At the r2SCAN level, Zr4Pt2In5 (P2/m, No. 10) shows a field gradient Vzz (Pt) of 24.9 ×10²¹ V/m² and a field gradient's asymmetry (Pt) of 0.68.
At the r2SCAN level, BiTiSbO6 (P-31c, No. 163) (at 300 K) shows a lattice thermal conductivity (a) of 2.1 W/(m K), a lattice thermal conductivity (b) of 2.1 W/(m K) and a lattice thermal conductivity (c) of 1.9 W/(m K).